DFT results

1. chd adsorbed on Ru(0001) precovered with 2.9 PF3 per nm², 1.02 nm² cell, chd: 1,3-cyclohexadiene: rev-vdW-DF2 net Bader charge on the adsorbate -0.15 e, work function change on adsorption -0.72 eV, highest harmonic wavenumber of the adsorbate 3096 cm-1